Calculated properties

NbWSe4 in P-3m1 by r²SCAN+rVV10 -> lattice constant a 3.381 Å, lattice constant c 26.07 Å